r2SCAN+rVV10 run on MnCo4 in I4/m finished: electronic DOS in a window of about ±0.2 eV centered on the Fermi energy = 0.678 states/eV per atom, spin polarization near E_F = -57.80 %, highest spin magnetic moment among all atomic sites = 3.453 μB
LDA run on (110)-oriented ordered W1.5Mo0.5Cr surface in P4/mmm, film thickness 8.6 Å finished: electronic DOS in a window of about ±0.2 eV centered on the Fermi energy = 0.936 states/eV per atom
vdW-DF2 run on Ti3Ni3GeSi2 in P-62m, (10-10) surface, 21.0 Å film finished: electronic DOS in a window of about ±0.2 eV centered on the Fermi energy = 0.709 states/eV per atom
HSE run on (110)-oriented ordered Hf0.5Zr0.5Ga surface in I4_1md, film thickness 5.4 Å finished: electronic DOS in a window of about ±0.2 eV centered on the Fermi energy = 0.592 states/eV per atom
GGA-PBEsol run on Hf2Co2In in P4/mbm, (100) surface, 3.5 Å film finished: electronic DOS in a window of about ±0.2 eV centered on the Fermi energy = 0.860 states/eV per atom
r²SCAN run on Co4PdAl5 in P4/mmm finished: electronic DOS in a window of about ±0.2 eV centered on the Fermi energy = 0.303 states/eV per atom, Hill-averaged shear modulus G_H = 117.2 GPa, Young's modulus (Voigt–Reuss–Hill average) = 291.9 GPa, C11 = 349.9 GPa, C12 = 90.47 GPa, C13 = 140.9 GPa
HSE run on (110)-oriented Mg8La surface in I4/mmm, film thickness 20.3 Å finished: electronic DOS in a window of about ±0.2 eV centered on the Fermi energy = 0.442 states/eV per atom
r²SCAN run on Sc2NiGa, (110) film, about 9 Å thick (on the ordered crystal's own axes), with Cu for the outermost Ni finished: electronic DOS in a window of about ±0.2 eV centered on the Fermi energy = 0.764 states/eV per atom
GGA-PBEsol run on Pd3Ag4 in Immm, (010) surface, 5.9 Å film finished: electronic DOS in a window of about ±0.2 eV centered on the Fermi energy = 0.629 states/eV per atom
r²SCAN run on (10-10)-oriented Sc3Ru2Ir surface in P-3m1, film thickness 7.8 Å finished: electronic DOS in a window of about ±0.2 eV centered on the Fermi energy = 0.575 states/eV per atom
HSE run on Gd2B3C2 in Cmmm finished: electronic DOS in a window of about ±0.2 eV centered on the Fermi energy = 0.211 states/eV per atom, spin polarization near E_F = 11.05 %, highest spin magnetic moment among all atomic sites = 7.057 μB
HSE run on (10-11)-oriented ScCo6Ge6 surface in P6/mmm, film thickness 7.5 Å finished: electronic DOS in a window of about ±0.2 eV centered on the Fermi energy = 0.409 states/eV per atom
HSE06+D3(BJ) run on AgBrCl in P2_1/m finished: electronic DOS in a window of about ±0.2 eV centered on the Fermi energy = 0.617 states/eV per atom
GGA-PBEsol run on (100)-oriented HfTi2Al2 surface in P4/mbm, film thickness 11.1 Å finished: electronic DOS in a window of about ±0.2 eV centered on the Fermi energy = 1.169 states/eV per atom
HSE run on (101)-oriented Y4AgZn surface in P4/mmm, film thickness 10.2 Å finished: electronic DOS in a window of about ±0.2 eV centered on the Fermi energy = 0.983 states/eV per atom
GGA-PBEsol run on yttrium hypocarbide (Y2C) in P-3m1, (11-20) slab, film thickness 5.3 Å finished: electronic DOS in a window of about ±0.2 eV centered on the Fermi energy = 0.931 states/eV per atom
GGA-PBEsol run on (110)-oriented Y2IrNi surface in Fm-3m, film thickness 9.5 Å finished: electronic DOS in a window of about ±0.2 eV centered on the Fermi energy = 0.607 states/eV per atom
MS-B86bl run on BaSnCuSe3, (001) slab, ≈9-Å-thick layer with the outermost Se substituted by Te, indices in the ordered crystal's lattice basis finished: electronic DOS in a window of about ±0.2 eV centered on the Fermi energy = 0.287 states/eV per atom
TM run on (100)-oriented Hf4ZrC2N3 surface in C2/m, film thickness 9.3 Å finished: electronic DOS in a window of about ±0.2 eV centered on the Fermi energy = 0.335 states/eV per atom
LDA (VWN) run on Ta2MoMn in P4/mmm, (110) surface, 11.0 Å film finished: electronic DOS in a window of about ±0.2 eV centered on the Fermi energy = 0.922 states/eV per atom
r²SCAN run on TiFe2Co5 in I4/mmm (remark: doubtful) finished: electronic DOS in a window of about ±0.2 eV centered on the Fermi energy = 0.780 states/eV per atom, spin polarization near E_F = -18.01 %, highest spin magnetic moment among all atomic sites = 3.062 μB
GGA-PBEsol run on Mg5La2Y in I4/mmm, (110) surface, 7.7 Å film finished: electronic DOS in a window of about ±0.2 eV centered on the Fermi energy = 1.222 states/eV per atom
LDA run on (001)-oriented CoTi2S4 surface in C2/m, film thickness 5.1 Å finished: electronic DOS in a window of about ±0.2 eV centered on the Fermi energy = 0.516 states/eV per atom
BLYP run on IrNiSi in F-43m, (110) surface, 7.7 Å film finished: electronic DOS in a window of about ±0.2 eV centered on the Fermi energy = 0.635 states/eV per atom
r²SCAN run on CoPd in R-3m, (10-11) surface, 9.1 Å film finished: electronic DOS in a window of about ±0.2 eV centered on the Fermi energy = 0.907 states/eV per atom, spin polarization near E_F = -67.46 %, highest spin magnetic moment among all atomic sites = 2.124 μB
r²SCAN run on (100)-oriented HfFeGe surface in I4/mmm, film thickness 5.6 Å finished: electronic DOS in a window of about ±0.2 eV centered on the Fermi energy = 0.559 states/eV per atom, spin polarization near E_F = -19.62 %, highest spin magnetic moment among all atomic sites = 2.508 μB
GGA-PBEsol run on (11-20)-oriented ZrAuCu surface in P-6m2, film thickness 13.4 Å finished: electronic DOS in a window of about ±0.2 eV centered on the Fermi energy = 0.854 states/eV per atom
r²SCAN run on (100)-oriented AgCuAl surface in I4mm, film thickness 7.8 Å finished: electronic DOS in a window of about ±0.2 eV centered on the Fermi energy = 0.298 states/eV per atom
HSE run on ScGe3 in Cmcm, (001) surface, 9.5 Å film finished: electronic DOS in a window of about ±0.2 eV centered on the Fermi energy = 0.377 states/eV per atom
rMS-RPBEl run on diindium selenide (In2Se) in P-3m1, (10-11) slab, film thickness 8.9 Å finished: electronic DOS in a window of about ±0.2 eV centered on the Fermi energy = 0.351 states/eV per atom
TM run on (101)-oriented Ca2Rh surface in I4/mcm, film thickness 11.5 Å finished: electronic DOS in a window of about ±0.2 eV centered on the Fermi energy = 0.637 states/eV per atom
r²SCAN run on YRuSb2 in P4/nmm finished: electronic DOS in a window of about ±0.2 eV centered on the Fermi energy = 0.364 states/eV per atom